Calculated properties

At the r²SCAN+rVV10 level, the band of the Si-O stretch of OH bonded to Si (mixed with the bend of OH bonded to Si; one mode per cell) at the reacting site after the step O-Hf(OMe)3* → O-HfH(OMe)2* + H2C=O (earlier: Hf(OMe)4 monomer binds at O-H and loses OMe as MeOH) on α-cristobalite SiO2(101) slab bearing 4.9 single silanols (≡Si-OH) per square nanometer of surface (simulation cell of 1.6 nm²) (remark: the product may have lower forms) shows an average length of the bonds undergoing the stretching vibration of 1.614 angstrom, a Cartesian IFC between the bonded atoms in the bond direction of 28.1 eV/Å² and a contrib. of named motion to band of 45 %.